DFT results

Within HSE06-D3(BJ)//r2SCAN+rVV10, the reaction SiH2Cl* → SiH2* + Cl* (decomposition of an adsorbed fragment; the group's Cl moves to a surface Ge atom that is three or more bonds from its site, and its Si atom bonds to a surface Ge atom that is two bonds from its site) at the two atoms of one dimer (Ge-SiH2Cl and Ge-Cl) on otherwise clean Ge(001)-2×1 with in-plane strain ε∥ = −3.0% (2.41 nm² supercell) (remark: not checked against measurements; the reference surface relaxed to a lower form) is found to have a reaction energy to the product at the most stable site found of -0.01 eV.

Within r2SCAN+rVV10, a single Al adatom at an A-type step on Al(111) with 50% Ag in the edge row, at every other site (remark: the adatom is metastable, as it's lower once it enters or rearranges the surface; the added element's arrangement is assumed) is found to have a nearest-neighbor Al distance at the step foot of 2.68 Å and a Hirshfeld spin moment, absolute value, at the step's foot of 0.00 μB.

Within r2SCAN, an O atom (bonded to 2 In, 1 Ga and 1 Zn; 3.61 Å from the defect) at interstitial H (charge -1; as a hydroxyl; nearest metals Zn at 2.4 Å, Ga at 2.6 Å, In at 2.7 Å, In at 2.8 Å and Ga at 3.0 Å) in amorphous In-Ga-Zn oxide (In:Ga:Zn = 2:3:1) (remark: such values missed their lab check; a learned potential made the glass; it may ionize in a larger cell; metals trap two of the electrons, and in HSE06 such forms are almost never as stable as charge +1) is found to have a ¹⁷O quadrupolar coupling constant C_Q of 2.24 MHz and a quadrupolar asymmetry parameter η_Q of 0.81.

Within PBE0-D3(BJ)/SMD//B3LYP-D4, the aqueous cleavage of the Si-Si bond of SiF3-SiH2SiH3 (a cluster model of silicon) by HF2⁻ (3 further explicit waters, etchant at 1 mol/L, associative path) (remark: this method missed its lab check) is found to have a ΔG of the reactant complex vs. separated reactants (25 °C) of 26.8 kJ/mol, a ΔG(INT1, adduct) at 25 °C relative to separated reactants of -12.3 kJ/mol, a Gibbs free energy of TS2 (Si–F bond formation with H transfer) relative to the separated reactants at 25 °C of 14.3 kJ/mol, a Gibbs free energy change from the separated reactants to the second intermediate, an adduct, at 25 °C of 0.0 kJ/mol, a Gibbs energy of the third transition state relative to the separated reactants (Si-Si breaks and H transfer, 25 °C) of 47.7 kJ/mol and a relative Gibbs energy of the post-reaction complex (25 °C, separated reactants as zero) of -119.0 kJ/mol.